crystal  symmetry  case  method  electron mass in HSE06 without spin-orbit coupling, in the lightest direction [mₑ]  electron mass in HSE06 without spin-orbit coupling, in the heaviest direction [mₑ]  assured density-of-states mass of the electrons in HSE06 without spin-orbit coupling [mₑ]  complexity factor of the electrons in HSE06 without spin-orbit coupling  assured complexity factor of the electrons in HSE06 without spin-orbit coupling  least vertical distance from the electrons' band to the next, near its edge, in HSE06 without spin-orbit coupling [eV]
PbSn2PoTe2  I4/mmm, #139  carriers: electrons  HSE06 hybrid DFT  0.13  0.15  0.32  3.6  3.6  0.43